Crystal; Symmetry; Theory; Result
Cu2CdSiSeS3; P1; DFT-PBEsol; enthalpy of formation -0.48 eV per atom
C12H8Br2AuN4; P-1; DFT-PBEsol; V/N 13.6 Å³ per atom